Task: estimate the r²SCAN result for a (10-11) slab of Hf7N (P6_3/mmc).
Answer: specific surface energy 2.08 J/m2